| formula | symmetry | expt. | theory | remark | formation energy [eV per atom] |
|---|---|---|---|---|---|
| NbRb3Se3Te | Cmc21, no. 36 | - | r2SCAN | - | -1.25 |
| Ca3Sn5 | Cmcm | - | SevenNet-0 (machine-learned potential) | - | -0.56 |
| BiAu3Mg2 | P4/mmm, no. 123 | - | SevenNet-0 (machine-learned potential) | - | -0.41 |
| HgCd2O3 | R-3m, no. 166 | - | HSE06 | - | -0.80 |
| In2AlSc2Y3N8 | P2/m, no. 10 | - | mBEEF | - | -1.25 |
| 1T-PdSe2 | - | - | HSE06+D3(BJ) | doubtful: it includes the strain energy of another functional's geometry | -0.33 |
| RhAsS | Pca21, no. 29 | - | PBEsol | - | -0.72 |
| A15 PtNb3 | - | - | SCAN | doubtful: it includes the strain energy of another functional's geometry | -0.59 |
| La6As2SbBiP2 | C2/m, no. 12 | - | r2SCAN | - | -1.65 |
| PtHfGe | P-62m, no. 189 | - | PBEsol | - | -0.91 |
| GaHf2C | R-3m, no. 166 | - | PBEsol | - | -0.80 |
| RuBaP | P4/nmm, no. 129 | - | PET-MAD-S 1.6 (machine-learned potential) | - | -0.97 |
| Pb3Mg2S3Se2 | R3m, no. 160 | - | AM05 | doubtful: it includes the strain energy of another functional's geometry | -0.85 |
| In4AlN5 | Cm | - | r2SCAN | - | -0.36 |
| SnS | I4/m, no. 87 | SnS (Pnma): formation enthalpy -105 kJ/mol, or -0.544 eV/atom | r2SCAN+rVV10 | - | -0.47 |
| Fr3KBr3Cl | Amm2 | - | r2SCAN | - | -2.05 |
| AgSc5SeS7 | R3m, no. 160 | - | N12 | - | -1.53 |
| AuHS | Aem2, no. 39 | - | optB88-vdW | doubtful: it includes the strain energy of another functional's geometry | -0.16 |
| InLu3S2O4 | P1, no. 1 | - | PBEsol | - | -2.52 |
| Zr6SiGe5 | C2 | - | PET-OMAD-S (machine-learned potential) | - | -0.93 |
| Zn2Rh4Sc2B | I4/mmm, no. 139 | - | MACE-MPA-0 (machine-learned potential) | - | -0.73 |
| GaIr2Ca2 | Immm, no. 71 | - | TM | doubtful: it includes the strain energy of another functional's geometry | -0.44 |
| InI2 | Pnna, no. 52 | - | HSE06 | - | -0.70 |
| RuNb3Ta5 | Imm2, no. 44 | - | r2SCAN | - | -0.13 |